[HSE06] NiCaGe2O6 (C2/c): atomic volume = 12 Å³/atom
[r2SCAN+rVV10] NbW2O8 (P21/m): total magnetic moment per atom = 0.0 Bohr magnetons per atom
[r2SCAN] Pd5AgTe (P4/mmm): formation energy per atom = -0.2 eV/atom
[r2SCAN+U+rVV10] γ-FeO(OH) (Cmc21): density ρ = 4.01 g/cm3, formation energy ΔEcp relative to the most competing phases = 31 meV per atom [lab value: density 3.961 g/cm³ (lepidocrocite, X-ray)]